Calculated properties

At the PBEsol level, PbGaSiH [P3m1] shows a ρ of 7.143 g/cm^3, a ⟨dNN⟩ of 2.091 Å, a lattice parameter a of 4.126 Å, a c of 4.824 Å and a mean distance between the lead site and the 3 closest atoms of 2.439 Å. At the PET-OMAD-S (machine-learned potential) level, TlBiTe₂ [R-3m, rhombohedral] shows a C44 of 29.66 GPa, a Poisson's ratio from the Hill-averaged bulk and shear moduli of 0.266, an aggregate compressional wave velocity VP of 2.581 km/s, a S-wave velocity of the polycrystalline material of 1.456 km/s and a Debye characteristic temperature from elastic data of 149.5 K.